We ran AFQMC on cohesion (with the RPA's size correction) on BeCN2 (P6_3cm) and found that its auxiliary-field QMC cohesive energy E_coh is 5.76 eV per atom and its fraction of the cohesive energy due to electron correlation is 36 %.